Simulation summary

[r2SCAN+rVV10 + harmonic transition-state theory on rescaled rev-vdW-DF2 geometries and vibrations] Cl in-diffusion at γ-TiAl(110) with Al termination, indices of the four-atom cell, 1.5 Cl atoms/nm², from its most stable site up to 2.15 Å deep to that 2.15 to 5 Å deep (remark: not checked against measurements; the slab may have a lower magnetic state; metastable, as a structure with a displaced host atom lies lower; a lower minimum on the outer side makes the barrier from there higher; the saddle leads to a state with a displaced host atom): log₁₀(k/s⁻¹) at 200 °C = -8.1, log₁₀(k/s⁻¹) at 300 °C = -4.4, log₁₀(k/s⁻¹) at 400 °C = -1.8
[LAK on r2SCAN geometries] amorphous In-Zn oxide (In:Zn = 2:1), O atom (bonded to 2 In and 2 Zn; 3.17 Å from the defect) at interstitial H (charge -1; as a hydroxyl; nearest metals Zn at 2.4 Å, Zn at 2.5 Å, Zn at 2.5 Å, Zn at 2.6 Å and In at 3.0 Å) (remark: such values missed their lab check; a learned potential made the glass; it may ionize in a larger cell; metals trap two of the electrons, and in HSE06 such forms are almost never as stable as charge +1): ¹⁷O QCC (C_Q) = 1.89 MHz